Computed values

crystal; symmetry; case; method; remark; result
Al2O3/GaN(0001) stack; -; "Al atom (bonded to 1 H at 1.66 Å and 5 O at 1.80 to 2.01 Å; bonded to the added H; 3.6 Å into the amorphous Al2O3 from the interface at the N face (000-1) of GaN) at interstitial H (charge -1; 3.2 Å into the amorphous Al2O3 from the interface at the N face (000-1) of GaN) in a stack"; PBEsol ΔSCF on HSE06 geometries; "atoms' shifts narrowly missed their lab check; one small model of the interface; the glass has partly ordered; includes a wider rearrangement of the stack; the frozen core made Al's shifts 12% off in test molecules"; "Al 2p core-level shift (CLS) referenced to the same atom in the defect-free cell -0.88 eV; Al 2p binding-energy shift excluding final-state screening, vs. the same atom with no defect -0.68 eV; screening part of the defect-induced Al 2p core-level shift (same atom, with vs. without the defect) -0.20 eV"
zinc-blende AlAs; -; (H_i + V_As) complex, charge -2, atom: Al with 1 H at 1.84 Å, 2 Al at 2.66 to 2.67 Å and 3 As at 2.67 to 2.92 Å, part of the defect; HSE06 ΔSCF on r²SCAN geometries; "such values missed their lab check, which had only other elements; one k-point can split like atoms by about 0.3 eV"; Al 2p core-level binding energy shift from the defect-free crystal -1.05 eV
hexagonal BN; -; (Si_B + Al_B) complex, at the measured lattice, charge +1, atom: Al with 4 N at 1.75 to 2.09 Å, part of the defect; r²SCAN ΔSCF; such values missed their lab check, which had only other elements; "Al 2p core-level binding energy shift relative to substitutional Al on the B site in charge state 0 1.04 eV; initial-state Al 2p binding-energy shift with respect to the Al_B defect with charge 0 1.06 eV; final-state relaxation contribution to the Al 2p BE shift (reference: Al on the B sublattice at charge 0) -0.02 eV"
rhombohedral LaAlO3; No. 167; (V_O + V_O) complex, charge 0, atom: Al with 4 O at 1.90 to 1.91 Å, 1.9 Å from the defect; HSE06 ΔSCF on r²SCAN geometries; such values missed their lab check, which had only other elements; Al 2p core-level binding energy shift from the defect-free crystal -1.01 eV